DFT results

DFT-r2SCAN predicts that Pd₆NiAu (P4/mmm) (AFM, alternating (110) planes) (remark: doubtful) has a total magnetic moment per atom of 0.00 μ_B/atom.
r²SCAN+rVV10+SOC gives C₈H₈Br₄ (P2₁/c) an orientationally averaged effective hole mass (harmonic average) of 1.466 mₑ.
DFT-PBEsol gives Ba₄Ni (Pm3̄m) a ΔE_f of 0.04 eV atom⁻¹.
DFT-HSE06 predicts that Na₂MgZrSeS₃ (P1) has a theoretical bandgap of 1.74 eV.
HLE16 predicts that HfZrPdS6 (P1) (remark: doubtful) has an orientationally averaged effective hole mass (harmonic average) of 1.414 mₑ.
SG4 predicts that HfZrAg (P4/nmm) (remark: doubtful: it includes the strain energy of another functional's geometry) has a relative energy E_rel (reference: P4/mmm ordering) of 1.034 meV per atom.
LMBJ gives CrRuP (Pnma) a total magnetic moment per atom of 0.00 μ_B/atom.
DFT (LDA) predicts that Ca₂MgAg₄In₃ (P4̄m2) has a softest optical mode frequency at q = 0 (negative if unstable) of 42.62 cm^-1.
PBEsol+DMFT gives PdAu4Ag3 (I4/mmm) (+1.2% biaxial strain in the (001) plane) a maximum PM-phase persistent d-shell moment of 0.008 μB, a max. instantaneous d moment of 0.590 μB and an effective mass enhancement of 1.006.
r²SCAN+D3(BJ) gives Ga₇AlTe₃Se₅ (P3m1) (biaxial ε_∥ = -1.5%, (0001) plane) an electron effective mass m* of 0.55 mₑ.
DFT-PBEsol predicts that Ga₃Sn₂ (R3̄m) has a softest optical mode frequency at q = 0 (negative if unstable) of 75.81 cm^-1.
r²SCAN+D3(BJ) predicts that CH₂As₄ (P1) has a volume of 19.0 A^3/atom.
r²SCAN+D3(BJ) predicts that VSnIrS₆ (Cm) (remark: doubtful: the gap is so narrow that the bands may be inverted) has an orientationally averaged effective hole mass (harmonic average) of 0.525 mₑ.
WC gives InNi₅ (P6̄2m) an average DOS within approximately ±0.2 eV of the Fermi level of 1.376 states/eV per atom, a spin polarization near the Fermi level of -52.40 % and a maximum spin magnetic moment on a single atom of 0.367 μB.
DFT-HSE06 gives Nb₇Ni (R3̄m) an average DOS within approximately ±0.4 eV of the Fermi level of 0.769 states/eV per atom.
DFT-PBEsol predicts that Na₂LiAu₃C₆ (R32) (remark: doubtful: two programs disagree under PBEsol) has a reflectivity R(λ = 589 nm) of 21.42 % and an imaginary part of the refractive index at 589 nm of 0.059.